{"compound": "F6GaSb", "space_group": "R-3", "method": "r²SCAN", "energy of formation [eV per atom]": -2.63}